{"formula": "In₆Ni₃Pd", "sg": "P3m1", "xc": "hybrid DFT (HSE06)", "remark": "doubtful: it includes the strain energy of another functional's geometry", "heat of formation [eV atom⁻¹]": -0.35}
{"formula": "B2 RuV", "case": "Li substitutional on vanadium, 1 in every 16 substituted", "xc": "r2SCAN+rVV10", "energy of substitution [eV]": -0.74}
{"formula": "InCo₄S₈ (001) surface", "sg": "F4̄3m", "case": "film 4.8 angstroms in thickness", "xc": "rMS-RPBEl", "near-Fermi-level density of states (DOS, window half-width ≈ 0.2 eV) [states/eV per atom]": 0.234, "degree of spin polarisation around EF [%]": -84.37, "maximum local spin moment [μ_B]": 0.701}
{"formula": "rutile-type WO₂ (101) surface", "case": "film 4.7 angstroms in thickness", "xc": "DFT (r2SCAN)", "specific surface energy [J m⁻²]": 1.32}